{"formula": "Ir4Mn (110)", "sg": "No. 87", "case": "4.2 Å thin film", "xc": "HISS", "remark": "not the ground state; doubtful: it includes the strain energy of another functional's geometry", "surface energy per unit area [J/m2]": 3.5}
{"formula": "PtFeTa4", "sg": "No. 124", "xc": "DFT-PBEsol", "average DOS within approximately ±0.4 eV of the Fermi level [states/eV per atom]": 0.922, "Voigt–Reuss–Hill shear modulus [GPa]": 81.07, "E_Hill [GPa]": 218.9, "elastic stiffness coefficient c11 [GPa]": 355.5, "elastic stiffness coefficient c12 [GPa]": 214.9, "elastic stiffness coefficient c13 [GPa]": 152.2}
{"formula": "Ga4Pd3IrY2", "sg": "No. 115", "case": "platinum atom occupying an iridium lattice site, substituted fraction x = 1/4", "xc": "r2SCAN+SOC", "remark": "doubtful: it includes the strain energy of another functional's geometry", "substitution energy E_sub [eV]": -0.5}
{"formula": "CoMoVTi", "sg": "No. 216", "xc": "DFT-PBEsol", "formation energy per atom [eV/atom]": -0.2}
{"formula": "SnNi4Sr2Sb3", "sg": "No. 115", "case": "neutral nickel-on-antimony antisite (4-fold site), relative to the pure elements, supercell of 30 atoms", "xc": "optB88-vdW", "remark": "doubtful: it includes the strain energy of another functional's geometry", "defect formation enthalpy ΔHf [eV]": 1.1}
{"formula": "Zn5Au2Co (100)", "sg": "No. 139", "case": "7.9 Å thin film", "xc": "DFT (LDA)", "work function [eV]": 4.3}
{"formula": "Al3GaAs3Sb", "sg": "No. 38", "xc": "vdW-DF3-opt2", "remark": "doubtful: it includes the strain energy of another functional's geometry", "formation energy per atom [eV/atom]": -0.3}
{"formula": "RuMnYC2", "sg": "No. 119", "case": "iron atom occupying a ruthenium lattice site, substituted fraction x = 1/5", "xc": "DFT-PBEsol", "unit-cell parameter a [Å]": 3.585, "cell length c [Å]": 9.485, "average distance from the dopant site to its 4 nearest neighbors [Å]": 1.885, "ΔV/V (per-atom volumes) [%]": -1.951}
{"formula": "MgZn2Te3", "sg": "I-4m2", "xc": "HISS", "calculated E_gap [eV]": 2.8}
{"formula": "HgZn2MgSe2Te2", "sg": "No. 6", "xc": "B1WC", "V/N [Å3/atom]": 27}
{"formula": "AlAgMg2S4", "sg": "No. 121", "case": "sodium atom occupying a magnesium lattice site, substituted fraction x = 1/10", "xc": "r2SCAN+D3(BJ)-ATM", "cell spin magnetic moment [μB]": 1, "largest atomic spin magnetic moment [μB]": 0.066}
{"formula": "Ni2Pt2Co", "sg": "No. 107", "xc": "DFT-r2SCAN", "average DOS within approximately ±0.4 eV of the Fermi level [states/eV per atom]": 1.029, "spin polarisation near the Fermi level [%]": -65.72, "largest atomic spin magnetic moment [μB]": 2.148}
{"formula": "Al4MgSr (10-10)", "sg": "No. 191", "case": "4.0 Å thin film", "xc": "PET-OMat-S (machine-learned potential)", "surface energy per unit area [J/m2]": 0.9}
{"formula": "Sc5CN4", "sg": "I4/m", "case": "(001) surface, 9.0 Å film", "xc": "rev-vdW-DF2", "remark": "doubtful: it includes the strain energy of another functional's geometry", "surface energy per unit area [J/m2]": 1.5}
{"formula": "Zn2RuHf3 (110)", "sg": "No. 123", "case": "4.6 Å thin film", "xc": "r2SCAN+SOC", "work function [eV]": 4.2}
{"formula": "Zn4AgCu3Hf4Mg4", "sg": "No. 215", "xc": "DFT-PBEsol", "MgHfCuZn–MgHfAgZn mixing energy (F-43m endmembers as reference) [meV atom⁻¹]": 1.048}
{"formula": "ZnMg3Ca2", "sg": "No. 166", "case": "indium atom occupying a zinc lattice site, substituted fraction x = 1/4", "xc": "mBEEF", "average DOS within approximately ±0.4 eV of the Fermi level [states/eV per atom]": 0.596}
{"formula": "BiSc2Se", "sg": "No. 160", "case": "neutral missing scandium atom (site 2 of 2), relative to the pure elements, supercell of 28 atoms", "xc": "PET-OMat-S (machine-learned potential)", "defect formation enthalpy ΔHf [eV]": 1.5}
{"formula": "trivanadium heptaoxide", "sg": "No. 59", "case": "chlorine atom occupying an oxygen lattice site (site 1 of 3), substituted fraction x = 1/28", "xc": "r2SCAN+rVV10", "substitution energy E_sub [eV]": 1.3}
{"formula": "CuSr", "sg": "No. 62", "case": "neutral missing copper atom (site 2 of 2), 32-atom simulation cell", "xc": "DFT-PBEsol", "average DOS within approximately ±0.4 eV of the Fermi level [states/eV per atom]": 0.569}
{"formula": "Mg2C", "sg": "Fm-3m", "xc": "SG4", "hole eff. mass (directional harmonic avg.) [m0]": 0.328, "Voigt–Reuss–Hill shear modulus [GPa]": 83.76, "E_Hill [GPa]": 194.8, "elastic stiffness coefficient c11 [GPa]": 287.2, "elastic stiffness coefficient c12 [GPa]": 0.77, "elastic stiffness coefficient c44 [GPa]": 57.58}
{"formula": "Zr3Ta3Al2C4", "sg": "P3m1", "case": "neutral Al-on-Ta antisite (site 2 of 3), 36-atom cell, from the pure elements", "xc": "DFT-r2SCAN", "defect formation enthalpy ΔHf [eV]": 2.1}
{"formula": "SnZr2MoS8", "sg": "C2/m", "xc": "GFN1-xTB (tight binding)", "average DOS within approximately ±0.4 eV of the Fermi level [states/eV per atom]": 0.426}
{"formula": "Co3NiGe8", "sg": "C2", "case": "neutral Ge interstitial, 36-atom cell", "xc": "DFT-r2SCAN", "average DOS within approximately ±0.4 eV of the Fermi level [states/eV per atom]": 0.313}
{"formula": "CuNi5 (110)", "sg": "No. 123", "case": "3.5 Å thin film", "xc": "DFT-PBEsol", "surface energy per unit area [J/m2]": 2.5}
{"formula": "TiNi6SiGe3", "sg": "No. 187", "xc": "MACE-MPA-0 (machine-learned potential)", "Voigt–Reuss–Hill shear modulus [GPa]": 60.14, "E_Hill [GPa]": 160.6, "elastic stiffness coefficient c11 [GPa]": 245.9, "elastic stiffness coefficient c12 [GPa]": 129.8, "elastic stiffness coefficient c13 [GPa]": 131.3, "elastic stiffness coefficient c33 [GPa]": 197.6}
{"formula": "wurtzite zinc monosulfide", "case": "rhodium atom occupying a zinc lattice site, substituted fraction x = 1/18", "xc": "DFT-r2SCAN", "cell spin magnetic moment [μB]": 3, "largest atomic spin magnetic moment [μB]": 1.740}
{"formula": "GaCu2Ni3", "sg": "No. 65", "xc": "DFT-r2SCAN", "V/N [Å3/atom]": 11}
{"formula": "Cd4HgSSe4", "sg": "Imm2", "xc": "DFT-r2SCAN", "formation energy per atom [eV/atom]": -0.7}
{"formula": "ScZn2", "sg": "P63/mmc", "xc": "vdW-DF-C09", "average DOS within approximately ±0.4 eV of the Fermi level [states/eV per atom]": 0.840}
{"formula": "Ni2La2GeSi", "sg": "No. 99", "case": "neutral nickel-on-germanium antisite, 24-atom simulation cell", "xc": "DFT-HSE06", "average DOS within approximately ±0.4 eV of the Fermi level [states/eV per atom]": 0.548}
{"formula": "germanium(II) telluride", "case": "neutral missing tellurium atom in a sheet, Te-rich environment, 32 atoms per supercell", "xc": "PET-OMAD-S (machine-learned potential)", "defect formation enthalpy ΔHf [eV]": 1.9}